Simulation summary

NiPtGeSi (Pm, no. 6)
functional: DFT-PBEsol
D(E) averaged from about 0.4 eV below to about 0.4 eV above E$_{F}$: 0.330 states/eV per atom